DFT results

Compound & Symmetry & Theory & Result \\
\hline
SrAg$_{2}$S$_{2}$ & P$\bar{3}$m1 & vdW-DF3-opt1 & shear modulus (Hill average) 25.86 GPa; Young's modulus (Hill average) 68.60 GPa; elastic constant C11 107.5 GPa; elastic constant C12 47.21 GPa; elastic constant C13 45.96 GPa \\
Y$_{4}$Ti$_{4}$SiGe$_{3}$ & I4mm & MACE-MPA-0 (machine-learned potential) & shear modulus (Hill average) 54.19 GPa; Young's modulus (Hill average) 133.6 GPa; highest zone-centre vibration of the computed cell 269.7 cm⁻¹; energy of mixing from YTiGe and YTiSi in the P4/nmm structure 0.540 meV/atom; Poisson's ratio (Hill average) 0.233; longitudinal speed of sound in a polycrystal 5.423 km/s \\